Ti at the [1-100](11-22) STGB in hcp Ru (tilt axis [1-100], boundary plane (11-22)) (Γ = 1/0.95 atoms/nm²) was studied in PBEsol (remark: the same calculation in r2SCAN missed its lab check), where its min E_seg vs. substitutional solute in bulk Ru (E_seg < 0: segregation favored) equals -0.30 eV.
The reaction Al* + 3 F* + Sn(acac)2(g) → AlF2(acac)(g) + SnF(acac)(g) at the added Al atom (originally bonded to 5 F) on alpha-AlF₃ (01-12) slab with one surplus AlF₃ formula unit on the surface (surface area of 1.92 nm² per cell) was studied in rev-vdW-DF2//r2SCAN+rVV10 (remark: r2SCAN+rVV10 missed its lab check on which materials etch), where its energy of the overall reaction per atom removed equals 1.55 eV.
a (11-20)-oriented hexagonal beryllium surface [P6₃/mmc] (15.8 Å thick slab, relaxed (1×1) surface cell, cleaved between planes 1.13 Å apart, topmost Be atom) was studied in r²SCAN, where its z − z_bulk (z along the outward surface normal) equals -0.09 angstrom, its in-plane shift Δr_∥ from the bulk lattice site equals 0.01 angstrom and its d_min(Be-Be) equals 2.163 angstrom.
Ga in place of one Si atom 2.5 Å below the Si-terminated tetragonal MoSi2(112) surface was studied in rev-vdW-DF2, where its Ga height above the topmost atoms of the clean surface equals -2.47 angstrom, its off-centre displacement of the gallium atom equals 0.03 angstrom, its d_min(Ga–Si) equals 2.47 angstrom, its d_min(Ga–Mo) equals 2.60 angstrom, its net Bader charge of Ga equals 0.09 e and its maximum displacement of the host atoms equals 0.14 angstrom.
B on the C site in 4H-silicon carbide [P6₃mc] (at the k site of C, total magnetic moment 1 μ_B for q = 0 and 0 μ_B for q = -1) was studied in DD-r2SCAN (remark: the carrier changes its orbital on the way; such barriers missed their lab check, and real ones can be far lower), where its hole capture barrier from Marcus theory (initial charge state -1) equals 0.08 eV.
Ir substituting for Al at the Σ3 (111)[1-10] symmetric tilt grain boundary in CsCl-type IrAl (one antisite atom per 0.62 nm²) was studied in r²SCAN (remark: not checked against measurements; the fracture surfaces are metastable), where its Rice-Wang change in work of separation per antisite atom, with the antisite atom at its most stable site on either fracture surface (negative = embrittling) equals 0.32 eV, its work-of-separation change per unit area with the antisite atom at its lowest-energy site on either fracture surface equals 0.08 J/m2 and its antisite free-surface segregation energy, preferred site on either fracture surface vs bulk IrAl substitutional site (negative if favourable) equals -1.47 eV.
the •Si≡C3 defect near the Al₂O₃/4H-SiC(0001) interface (0.8 Å into the 4H-SiC from interface 1, the Si face, (0001), of 4H-SiC against Al2O3, total charge 0, reaction: Si-H → bare Si + H in a nearby bond) was studied in r2SCAN + transition-state theory with a kT/h prefactor (remark: one path at one site in one model; the bonds that change differ from those named; the same calculation in HSE06 missed its lab check), where its base-10 logarithm of the zero-point-corrected forward rate in s⁻¹ at 125 °C equals -41.1, its base-10 logarithm of the zero-point-corrected forward rate in s⁻¹ at 400 °C equals -18.8, its base-10 logarithm of the reverse rate constant (s⁻¹) including zero-point energy at 125 °C equals 8.1 and its base-10 logarithm of the reverse rate constant (s⁻¹) including zero-point energy at 400 °C equals 10.3.
Within r²SCAN, a Ga atom (bonded to 4 O; 3.07 Å from the defect) at an O vacancy holding one H (charge +1; as H on metal; the missing O was bonded to 2 In and 2 Zn; nearest metals Zn at 1.9 Å, In at 2.1 Å, In at 2.9 Å, Zn at 3.1 Å and Ga at 3.1 Å) in amorphous phase of In-Ga-Zn-O with 3:1:2 cation stoichiometry (remark: not checked against measurements; a learned potential made the glass; without the cell's charged background, about 0.2 eV higher per unit of positive charge; with the core hole its sign may differ) is found to have an initial-state chemical shift of the Ga 1s binding energy from its mean in the defect-free film of 0.21 eV and an initial-state Ga 1s core-level binding energy shift relative to the same atom in the defect-free structure of 0.00 eV.